Computed values

PBE0-D3(BJ)/SMD//B3LYP-D4 run on the aqueous oxidation of the Ge-Si bond of GeH(OH)2-SiH3 (a cluster model of SiGe) by H2O2, 3 further explicit waters, etchant at 1 mol/L, multistep oxidation (remark: this method missed its lab check) finished: Gibbs energy of the reactant complex relative to the separated reactants (25 °C) = 15.4 kJ/mol, Gibbs energy of the first intermediate relative to the separated reactants (with the bond whole, 25 °C) = 73.0 kJ/mol, Gibbs energy of the second transition state relative to the separated reactants (Ge-Si breaks and H transfer, 25 °C) = 85.0 kJ/mol, Gibbs energy of the second intermediate relative to the separated reactants (with the bond broken and nothing in its place, 25 °C) = 42.6 kJ/mol, Gibbs energy of the third intermediate relative to the separated reactants (with the bond broken and nothing in its place, 25 °C) = 51.7 kJ/mol, Gibbs energy of the fourth transition state relative to the separated reactants (Si-O breaks and 3 H transfers, 25 °C) = 68.9 kJ/mol
PBEsol ΔSCF on HSE06 geometries run on amorphous SiO2 with an amorphous HfO2 overlayer, Si atom (bonded to 4 O at 1.59 to 1.71 Å; 2.1 Å from the defect's centre; 1.6 Å into the amorphous SiO2 from the interface) at an O vacancy (charge +2; 0.3 Å into the amorphous HfO2 from the interface) in a stack (remark: atoms' shifts narrowly missed their lab check; one small model of the interface; includes a wider rearrangement of the stack; atoms move off their sites; the frozen core made Si's shifts 12% too large in test molecules) finished: core-level Si 2p binding-energy shift (relative to the mean line inside the amorphous SiO2 without the defect) = 1.40 eV, initial-state part of the Si 2p shift (relative to the mean line inside the amorphous SiO2 without the defect) = 1.58 eV, final-state (screening) part of the Si 2p shift (relative to the mean line inside the amorphous SiO2 without the defect) = -0.18 eV
r2SCAN+rVV10 run on NH2/NH-terminated amorphous Si3N4 (4.3 NH2/nm², 4.3 NH/nm²), reaction PH2(tBu) → C4H10P* + H* (by P-H scission, with the H going to the surface's N, opening one of the surface's Si-N bonds; PH2(tBu) = (tert-butyl)phosphine), A = 1.16 nm² per cell (remark: this method missed its lab check on barriers; its edge-sharing tetrahedra may be unusually reactive; one patch of a glass that a learned potential made; the slab has a lower form) finished: activation barrier (from the adsorbed state) = 1.74 eV, transition-state energy (relative to the separated reactants) = 1.21 eV
DFT-r2SCAN run on a-InGaZnO4 (cooling rate 270 K/ps), O atom (bonded to 2 In and 1 Zn; to 2 In and 2 Zn without the defect; 3.56 Å from the defect) at interstitial H (charge -1; as H on metal; nearest metals In at 1.8 Å, Zn at 2.1 Å, In at 2.8 Å, Ga at 3.1 Å and Zn at 3.3 Å) (remark: not checked against measurements; a learned potential made the glass; usually not the lowest form at this charge; includes a lasting rearrangement of the glass; without the cell's charged background, about 0.2 eV higher per unit of positive charge; with the core hole its sign may differ) finished: initial-state O 1s binding-energy shift (relative to its element's mean in the defect-free film) = -0.58 eV, initial-state O 1s binding-energy shift (relative to the same atom without the defect) = 0.01 eV
BEEF-vdW on rescaled rev-vdW-DF2 geometries run on substitutional W at the Si site 1.6 Å below the Ni/Si-terminated NiSi(010) surface, axes chosen so that b < a < c (remark: the same calculation in rev-vdW-DF2 missed its lab check on pure metals; a host atom moved far off its site; metastable, as a structure with a displaced host atom lies lower) finished: substitution energy (W taken from solid W, Si returned to solid Si) = 1.88 eV, segregation energy (from the like site 5.0 Å deep, negative if this site is favored) = -1.27 eV
LAK ΔSCF on r2SCAN geometries run on amorphous Ga-Zn oxide (Ga:Zn = 1:1), Ga atom (with a share of the trapped electrons; neighbours O at 1.87, 1.94 and 2.11 Å; nearest metal Zn at 2.39 Å; 1.45 Å from the defect) at an O vacancy (charge 0; the missing O was bonded to 1 Ga and 2 Zn; nearest metals Ga at 1.4 Å, Zn at 1.6 Å, Zn at 2.2 Å, Ga at 3.1 Å and Ga at 3.5 Å) (remark: not checked against measurements; a learned potential made the glass) finished: core-level Ga 2p binding-energy shift (relative to its element's mean in the defect-free film) = -0.31 eV
DFT-r2SCAN run on Ga-Zn-O in the amorphous phase (Ga:Zn at. ratio 1:2), Zn atom (bonded to 4 O; 3.85 Å from the defect) at an O vacancy holding one H (charge +1; as H on metal; the missing O was bonded to 2 Ga and 1 Zn; nearest metals Ga at 1.7 Å, Zn at 2.9 Å, Ga at 3.0 Å, Zn at 3.4 Å and Zn at 3.4 Å) (remark: not checked against measurements; a learned potential made the glass; without the cell's charged background, about 0.2 eV higher per unit of positive charge; with the core hole its sign may differ) finished: initial-state Zn 1s binding-energy shift (relative to its element's mean in the defect-free film) = -0.19 eV, initial-state Zn 1s binding-energy shift (relative to the same atom without the defect) = -0.33 eV
optB88-vdW//r2SCAN+rVV10 run on bare Pt(111), reaction HfCp2Cl2 → Hf(C5H5)Cl2* + C5H5* (HfCp2Cl2 = dichlorobis(cyclopentadienyl)hafnium), 1.07 nm² cell (remark: not checked against measurements; its electronic state is in doubt) finished: reaction energy (from the separated reactants to the adsorbed products) = -3.09 eV
HSE06 on r2SCAN geometries run on In-Ga-O in the amorphous phase (In:Ga at. ratio 1:5), O atom (bonded to 3 Ga; 2.61 Å from the defect) at interstitial H (charge -1; as H on metal; nearest metals Ga at 1.5 Å, Ga at 2.5 Å, In at 2.5 Å, Ga at 3.0 Å and Ga at 3.2 Å) (remark: such values missed their lab check; a learned potential made the glass; usually not the lowest form at this charge; includes a lasting rearrangement of the glass) finished: quadrupole coupling C_Q of ¹⁷O = 6.81 MHz
r2SCAN with semicore states run on amorphous In2O3, In atom (bonded to 6 O at 2.09 to 2.29 Å), pristine, quenched model 3 (remark: such values missed their lab check, which had only other elements; a learned potential made the glass) finished: quadrupole coupling C_Q of ¹¹⁵In = -295 MHz
ωB97M(2)//PBE0-D3(BJ) run on gas-phase reaction Co(triaz)2 → Co(triaz) + triaz, triaz: 1,3-diisopropyltriazenido (remark: not checked against measurements; a ground state's spin is unsure) finished: bond dissociation enthalpy at 298 K = 372.4 kJ/mol
PW6B95-D3(BJ)//ωB97X-D3(BJ) run on ligand-exchange channel of the gas-phase InF3 + SiH3N(CH3)2 reaction leading to In(N(CH3)2)F2 + SiH3F (remark: not checked against measurements) finished: reaction enthalpy at 298 K = -50.5 kJ/mol
DFT-r2SCAN run on CuAl2 (I4/mcm, #140), Br in an interstitial position, ground-state configuration, 4 Al and 4 Cu around Br, matrix Al forced out of lattice positions finished: vibrational energy ħω of Br in the fixed host (lowest of three modes) = 19 meV, vibrational energy ħω of Br in the fixed host (middle of three modes) = 22 meV, vibrational energy ħω of Br in the fixed host (highest of three modes) = 22 meV
a collision-limit estimate on ωB97M-V//PBE0-D3(BJ) run on gas-phase reaction RuCp2 → RuCp + Cp (remark: not checked against measurements; unsure, as CCSD(T) disagrees) finished: log10 of an upper bound on the high-pressure rate constant in s⁻¹ (200 °C) = -41.7, log10 of an upper bound on the high-pressure rate constant in s⁻¹ (300 °C) = -30.6, log10 of an upper bound on the high-pressure rate constant in s⁻¹ (400 °C) = -22.7
r2SCAN on HSE06 geometries run on monoclinic HfO2 (P2_1/c, #14), pair made of a C-for-O substitution and a C-for-O substitution, charge -1, spin 1/2, on the O site with 4 Hf at a mean 2.20 Å and the O site with 3 Hf at a mean 2.08 Å, about C1 symmetry, nucleus: Hf with 6 O at 2.07 to 2.27 Å and 1 C at 2.35 Å, 3.7 Å from the atom with the most spin finished: net spin on the atom (in its Voronoi cell) = 0.053 electrons
transition-state theory on r2SCAN+rVV10 run on OSG (SiCOH) with a Si-CH2-Si to Si-O-Si ratio of 1:3 (Si32C16O48H32 cell), reaction Si-C + NH3 → Si-NH2 + H-C of one molecule with one Si-C bond, site selected as typical, Si–C distance 1.87 Å, first shell of 2 O and 2 C for the attacked Si, 2 H and 2 Si for the leaving C, Si–C–neighbor angles 108°, 108°, 120° (remark: not checked against measurements; the glass is a bond-switching model; no tunnelling or back reaction) finished: log10 of the prefactor in s⁻¹ (including the zero-point term, 900 °C) = 12.5